Simulation summary

formula, symmetry, system, method, remark, result
Y4Te5Se3, Fmm2, -, PET-MAD-S 1.6 (machine-learned potential), -, Hill shear modulus 22.67 GPa; Hill-averaged Young's modulus 60.78 GPa; ω_max(Γ) of the simulation cell 171.7 1/cm; ν (Hill average) 0.340; longitudinal wave speed cL in a polycrystal 3.837 km/s; polycrystalline transverse sound velocity 1.887 km/s
Sr2MnSnO6, I4/m, -, DFT-PBEsol, -, largest single-site spin moment (m_max) 2.500 μ_B
Sr2PtH4, I4/mmm, -, DFT-PBEsol, -, volume 14.1 A^3/atom
Zr2PdNi3In2, P-4m2, -, hybrid DFT (HSE06), -, calculated energy gap 0.00 eV
BaPdO3, P63mc, "+2.4% uniaxial strain along [11-20], other dimensions held", GW (G₀W₀@HSE06), -, calculated energy gap 3.93 eV
ordered Ga0.25Al0.75As, P3m1, -, GFN1-xTB (tight binding), -, lowest Γ-point phonon frequency excluding acoustic modes (imaginary reported as negative) 40.74 1/cm
ordered Sr0.5Ba0.5CuAs, P-3m1, -, r2SCAN+SOC, -, density of states within about 0.2 eV of the Fermi energy 0.097 states/eV per atom
Mg6S5Te, Cm, -, vdW-DF2, -, hole effective mass (harmonic mean over directions) 0.554 m_0
K3AuI2, I4/mmm, -, r2SCAN-L, -, volume 42.0 A^3/atom
LiPbSeI, R3m, -, DFT (r2SCAN), -, calculated energy gap 1.96 eV
ordered Nb0.25Ta0.75, P42/mmc, on the lattice of NbW3, vdW-DF3-opt2, -, density of states within about 0.2 eV of the Fermi energy 1.172 states/eV per atom
Na2RuBr6, R-3, -, r2SCAN+rVV10, -, volume 27.5 A^3/atom
SrCu2Si2, Fmmm, -, PET-OMAD-S (machine-learned potential), -, stiffness matrix element C44 67.54 GPa; ν (Hill average) 0.220; longitudinal wave speed cL in a polycrystal 5.553 km/s; polycrystalline transverse sound velocity 3.327 km/s; Debye temperature from elastic constants 427.7 K
Y4PNS2, P2/m, -, LAK, -, volume 20.6 A^3/atom
Ag5Sn, R32, -, MACE-MPA-0 (machine-learned potential), -, volume 19.0 A^3/atom
Mo3AlCN, P-3m1, on the lattice of Ti3AlCN, WC, -, calculated energy gap 0.00 eV
AlScGa, P63/mmc, -, DFT-PBEsol, -, density of states within about 0.2 eV of the Fermi energy 0.697 states/eV per atom
InAl5P6, R3, -, v2-sregTM, -, effective mass of electrons 0.34 m_0
CsMgN3O6, R3, -, DFT (r2SCAN), -, mass per unit volume 3.283 g cm⁻³; mean nearest-neighbour distance 1.495 Å; lattice constant a 7.572 Å; cell length c 9.023 Å; avg. NN distance at the Mg site (9 neighbors) 2.473 Å
LaMnPb, P4/nmm, -, DFT-PBEsol, not the ground state, stiffness matrix element C13 43.60 GPa; stiffness matrix element C33 86.96 GPa; stiffness matrix element C44 8.19 GPa; largest single-site spin moment (m_max) 3.708 μ_B; ν (Hill average) 0.355; longitudinal wave speed cL in a polycrystal 3.182 km/s
VNbP2, Pmc21, on the lattice of VWP2, DFT (r2SCAN), -, density of states within about 0.2 eV of the Fermi energy 0.396 states/eV per atom
Ga3P2As, C222, -, DFT (r2SCAN), -, formation energy -0.50 eV/atom
Ta2BeNb3, R-3m, -, WC, doubtful: it includes the strain energy of another functional's geometry, formation energy 0.15 eV/atom
Li2ClI, I-42d, "+3% biaxial strain in the (001) plane, other dimensions held", DFT (LDA), -, calculated energy gap 4.28 eV